Simulation summary

bare (100) face of TiN, surface Ti atom (bonded to 5 N, and to O of the adsorbate; 0.1 Å above the adsorbate-free surface's top heavy atom; one of 2 alike) beside intact adsorbed O3, coverage = 0.86/nm2 by RPBE ΔSCF on r2SCAN+rVV10 geometries (remark: its lab check passed, but had no case like this; its calibration, in a metal, may not carry over; at best metastable, as a reacted form is lower) -> Fermi-referenced Ti 2p3/2 XPS binding energy calibrated to a single measured peak 455.16 eV
TiN(001)/monoclinic HfO2(010)/TiN(001) capacitor, Ti atom (bonded to 5 N at 2.02 to 2.20 Å and 1 F at 2.17 Å; bonded to the added F; in the electrode's outer plane) at F on O's site (2.1 Å into the monoclinic HfO2(010) from the electrode's outer plane) in a stack by LAK ΔSCF on r2SCAN geometries (remark: atoms' shifts narrowly missed their lab check; one small model of the interface; the stack has a lower, rebuilt form; includes a wider rearrangement of the stack; atoms move off their sites) -> XPS binding energy of Ti 2p3/2 with respect to the Fermi level, calibrated to a single experimental line 454.95 eV, Ti 2p core-level shift relative to the mean binding energy inside the defect-free electrode -0.02 eV
clean C54-TiSi2(001), surface Ti atom (bonded to H and 7 Si, and to C of the adsorbate; level with the adsorbate-free surface's top heavy atom) beside intact adsorbed SiMe3(NHSiMe3), coverage = 0.64/nm2 by r2SCAN ΔSCF on r2SCAN+rVV10 geometries (remark: its lab check passed, but had no case like this; the thin slab distorts; the surface is metastable, as it has a lower form; its calibration, in a metal, may not carry over; a bond of the surface opens) -> Fermi-referenced Ti 2p3/2 XPS binding energy calibrated to a single measured peak 453.92 eV
(2×2) phase of fcc-site O on Ir(111) at 1/4 ML coverage, Ti atom (bonded to 4 N, and to O of the surface) of intact adsorbed Ti(NMe2)4, coverage = 0.98/nm2 by PBEsol ΔSCF on r2SCAN+rVV10 geometries (remark: its lab check passed, but had no case like this; partly dissociated, with a bond stretched by over 18%; its calibration, in a metal, may not carry over; less sure for a transition metal in a compound) -> Fermi-referenced Ti 2p3/2 XPS binding energy calibrated to a single measured peak 455.09 eV
fluorinated anatase TiO2(101), with 5.2 terminal F and 5.2 bridging F per nm², surface Ti atom (bonded to 5 O and F; 2.8 Å below the surface's top heavy atom; one of 6 alike) by PBEsol ΔSCF on r2SCAN+rVV10 geometries (remark: its lab check passed, but had no case like this; its calibration, in a metal, may not carry over; functionals disagree widely; less sure for a transition metal in a compound) -> vacuum-referenced Ti 2p3/2 core-level binding energy calibrated against one experimental peak 464.78 eV
TiN(111)–Hf0.5Zr0.5O2–TiN(111) sandwich structure with Hf0.5Zr0.5O2 in the orthorhombic phase, Ti atom (bonded to 3 N at 2.05 to 2.14 Å, 1 O at 2.19 Å and 1 Hf at 3.46 Å; in the electrode's outer plane that the polarization points away from) in a stack by LAK ΔSCF on r2SCAN geometries (remark: atoms' shifts narrowly missed their lab check; one small model of the interface; the stack's own moments are left out) -> XPS binding energy of Ti 2p3/2 with respect to the Fermi level, calibrated to a single experimental line 454.58 eV, Ti 2p chemical shift from the mean binding energy in the electrode interior -0.40 eV